Computed values

Q: What does DFT (r2SCAN) give for Pd2RuF8 (space group C2/m, monoclinic)?
A: The elastic constant C46 is 0.7 GPa.

Q: What does r2SCAN+U+rVV10 give for VF4 (space group Cmmm, orthorhombic)?
A: The elastic constant C44 is 16.4 GPa, the elastic constant C55 is 11.1 GPa and the elastic constant C66 is 14.0 GPa.

Task: estimate the DFT (r2SCAN) result for La3CuGa10 (space group Pmmm, orthorhombic).
Answer: elastic constant C11 150 GPa, elastic constant C12 46.5 GPa, elastic constant C13 43.4 GPa, elastic constant C22 111 GPa, elastic constant C23 44.7 GPa and elastic constant C33 175 GPa

Q: What does DFT (r2SCAN) give for Y4GaS2 (space group Cmcm, orthorhombic)?
A: The elastic constant C11 is 125 GPa, the elastic constant C12 is 63.2 GPa, the elastic constant C13 is 40.6 GPa, the elastic constant C22 is 117 GPa, the elastic constant C23 is 56.5 GPa and the elastic constant C33 is 138 GPa.

Task: estimate the DFT (r2SCAN) result for Eu8In3 (space group P-1, triclinic).
Answer: elastic constant C44 13.2 GPa, elastic constant C55 15.6 GPa, elastic constant C66 15.6 GPa, elastic constant C14 0.9 GPa, elastic constant C15 -2.0 GPa and elastic constant C16 0.4 GPa

Q: What does DFT (r2SCAN) give for Tb4Rh7Sb6 (space group Im-3m, cubic)?
A: The elastic constant C11 is 199 GPa, the elastic constant C12 is 98.2 GPa and the elastic constant C44 is 67.6 GPa.

Task: estimate the DFT (r2SCAN) result for ZrPd2Si2 (space group Cmc2_1, orthorhombic).
Answer: elastic constant C44 66.4 GPa, elastic constant C55 79.0 GPa and elastic constant C66 86.1 GPa

Task: estimate the r2SCAN+U result for BiMnVO5 (space group P-1, triclinic).
Answer: elastic constant C45 1.9 GPa, elastic constant C46 6.8 GPa and elastic constant C56 4.0 GPa